First-principles data

Formula	Case	Theory	Remark	avg. bond length (stretching bonds) [Å]
low-cristobalite SiO₂(101) (single-silanol coverage: 4.9 nm⁻²)	band of the Si-O stretch of OH bonded to Si (mixed with the bend of OH bonded to Si; motion of the slab's own bonds; the lower in wavenumber of 2 such; one mode per cell) at the reacting site after the step O-SiMe3* + BCl3 → O-BCl2* + SiMe3Cl (earlier: SiMe3(NMe2) binds at O-H and loses NMe2 as HNMe2), supercell cross-section 1.6 nm²	PBEsol	the product may have lower forms	1.642